Simulation summary

Ti2N (P42/mnm), anti-rutile-type structure, in tension along [100], other stresses relaxed / DFT-r2SCAN / strain energy (at 30% tensile strain) 438.8 meV/atom / strain energy (at 32.5% tensile strain) 490.0 meV/atom / strain energy (at 35% tensile strain) 540.6 meV/atom / strain energy (at 37.5% tensile strain) 590.5 meV/atom
reactant complex of the gas-phase ligand exchange Ta((CH3)3CN)(N(CH3)2)3 + AlH(CH3)2 → TaH((CH3)3CN)(N(CH3)2)2 + Al(N(CH3)2)(CH3)2, multiplicity = 1 / r2SCAN-D4//ωB97X-D3(BJ) (remark: not checked against measurements) / enthalpy at 298 K relative to the separated reactants -163.9 kJ/mol